Computed values

monoclinic AgH₃NI (P2₁/m, No. 11) by DFT (r2SCAN) -> volumetric mass density 4.252 g/cc, mean NN distance 1.502 Å, cell length a 4.494 Å, length of lattice vector b 6.176 Å, unit-cell parameter c 7.131 Å, β (conventional cell) 96.37 degrees
rhombohedral Si₄As₇N (R3, No. 146) by rev-vdW-DF2 (remark: doubtful: it includes the strain energy of another functional's geometry) -> ΔE_mix vs. Pa3̄ SiN₂ and Pa3̄ SiAs₂ 156.5 meV/atom
orthorhombic WTaN₂ (Cmc2₁, No. 36) by DFT-PBEsol -> mean density of states in a window of roughly ±0.2 eV centred on E_F 0.416 states/eV per atom
BC8 Si, +3% uniaxial strain along [001], other dimensions held by DFT (r2SCAN) -> lowest ω_opt(Γ) (< 0 if imaginary) 175.2 cm-1
cubic AlFeMn₂ (F4̄3m, No. 216) by DFT-PBEsol (remark: doubtful) -> incompressibility 175 GPa
LiInSe2 (I41/amd) by HSE06@PBE -> calculated smallest direct gap 1.734 eV; vs measured: LiInSe2 (Pna21): band gap = 2.86 eV
VW2S4 (C2/m) by DFT-PBEsol -> mean density of states in a window of roughly ±0.2 eV centred on E_F 0.663 states/eV per atom, spin polarisation of the electronic states near the Fermi level 4.71 %, largest on-site spin moment 0.211 μB
tetragonal CuLi₅O₂Te (P4/mmm, No. 123) by DFT-PBEsol (remark: without LO-TO splitting) -> highest phonon wavenumber at q = 0 (without LO–TO splitting) 646 cm-1